Calculated properties

HSE06 hybrid DFT gives PbMg2O4 (space group P4122) a net magnetization of 0.0 μB/atom. HSE06 hybrid DFT predicts that Mg2SrP2 (space group P-3m1) has a calculated min. direct gap of 2.99 eV, a calculated E_g^SOC of 2.09 eV, a density of 2.85 g/cm3 and an E_hull (compound itself excluded from the hull) of -123 meV/atom.